Calculated properties

crystal, symmetry, system, method, result
PrCoMnSi₂, No. 119, "(1 0 0) surface, 4.0 Å film", DFT (PBEsol), mean nearest-neighbour distance 2.360 Å; film thickness measured between the outermost atomic centers 3.104 Å; smallest interatomic separation 2.262 Å
WPt₃, No. 139, "(1 0 0) surface, 7.8 Å film", DFT (PBE), mean nearest-neighbour distance 2.649 Å; film thickness measured between the outermost atomic centers 5.962 Å; smallest interatomic separation 2.583 Å
RuNiAl₂, No. 123, "(1 1 0) surface, 4.2 Å film", DFT (PBEsol), mean nearest-neighbour distance 2.471 Å; film thickness measured between the outermost atomic centers 2.148 Å; smallest interatomic separation 2.448 Å
Pb₃SnSeTe₃, No. 123, "(1 1 0) surface, 9.7 Å film", DFT (PBE), mean nearest-neighbour distance 3.109 Å; film thickness measured between the outermost atomic centers 6.532 Å; smallest interatomic separation 2.949 Å
NaMnP, No. 129, "(1 0 0) surface, 5.6 Å film", DFT (PBE), mean nearest-neighbour distance 2.510 Å; film thickness measured between the outermost atomic centers 4.115 Å; smallest interatomic separation 2.250 Å
NiFe, No. 166, "(112̄0) surface, 4.9 Å film", DFT (PBEsol), mean nearest-neighbour distance 2.394 Å; film thickness measured between the outermost atomic centers 3.626 Å; smallest interatomic separation 2.369 Å
LaCu₂InO₄, No. 12, "(0 1 0) surface, 5.5 Å film", DFT (PBE), mean nearest-neighbour distance 1.918 Å; film thickness measured between the outermost atomic centers 3.610 Å; smallest interatomic separation 1.801 Å
NiSi (nickel monosilicide), -, "film with its surfaces parallel to the (001) planes, about 11 Å thick, with Pd for the outermost Ni", DFT (PBEsol), mean nearest-neighbour distance 2.278 Å; vertical distance between the top and bottom atoms 10.09 Å; distance from a substituted site to the nearest host atom in the film 2.405 Å
MnNiTe₂, No. 164, "(101̄0) surface, 7.0 Å film", DFT (PBE), mean nearest-neighbour distance 2.628 Å; film thickness measured between the outermost atomic centers 5.830 Å; smallest interatomic separation 2.599 Å
Si₂CGe, No. 160, "(112̄0) surface, 6.7 Å film", DFT (PBEsol), mean nearest-neighbour distance 2.006 Å; film thickness measured between the outermost atomic centers 6.710 Å; smallest interatomic separation 1.832 Å
Al₂GaP₂As, No. 156, "(112̄0) surface, 3.9 Å film", DFT (PBEsol), mean nearest-neighbour distance 2.315 Å; film thickness measured between the outermost atomic centers 2.584 Å; smallest interatomic separation 2.293 Å
HfSn₃Se₈, No. 10, "two-dimensional structure, 2 layers", PBE+D3(BJ), mean nearest-neighbour distance 2.706 Å; vertical distance between the top and bottom atoms 9.316 Å; mean interlayer spacing ⟨d⟩ 6.072 Å